First-principles data

formula & space group & functional & energy of formation [eV/atom] \\
\hline
Ti2TaMo2 & R-3m & r2SCAN+rVV10 & -0.13 \\
Ba$_{2}$B$_{2}$O$_{5}$ & P2$_{1}$/c & r²SCAN & -2.97 \\
Ag$_{3}$TaS$_{4}$ & P$\bar{4}$3m & r2SCAN+rVV10 & -0.52 \\
YCo$_{4}$B & P6/mmm & PBEsol & -0.32 \\
La$_{3}$GaI$_{3}$ & I4$_{1}$32 & r2SCAN+rVV10 & -1.35 \\
MgBeSi2P4 & I-4 & LAK & -0.44 \\
C15 PrOs$_{2}$ & - & PBEsol & 0.03 \\
KZrS2F & Pnma & r2SCAN+rVV10 & -2.22 \\
Ca5B4TeO14 & P4/mnc & r²SCAN & -2.76 \\
K$_{4}$BaSb$_{2}$ & R$\bar{3}$m & r2SCAN+rVV10 & -0.69 \\
Li$_{2}$AgSb & F$\bar{4}$3m & r²SCAN & -0.51 \\
ikunolite (Bi$_{4}$S$_{3}$) & - & r2SCAN+rVV10 & -0.28 \\
chalcopyrite CuGaS$_{2}$ & - & HSE06 & -0.73 \\
Mn$_{3}$Al$_{5}$ & I4/mmm & r²SCAN & -0.28 \\
YAlTeO$_{6}$ & P$\bar{3}$1c & r²SCAN & -2.60 \\
Mg$_{2}$GeSiN$_{4}$ & Pmn2$_{1}$ & r²SCAN & -1.00 \\
FeCo$_{7}$ & Im$\bar{3}$m & r²SCAN & -0.05 \\
AgAsSe & Pbcn & r²SCAN & -0.10 \\
RhZn$_{4}$ & I4/m & r²SCAN & -0.29 \\
TiPt$_{2}$ & Immm & r²SCAN & -0.95 \\
Ti$_{5}$As$_{3}$ & P6$_{3}$/mcm & r²SCAN & -0.96 \\
Ag2CdGeS4 & Pmn21 & r2SCAN+rVV10 & -0.43 \\
double perovskite barium manganese tungstate & - & r2SCAN+U & -2.79 \\
Sc$_{3}$OsC$_{4}$ & Immm & r²SCAN & -0.55 \\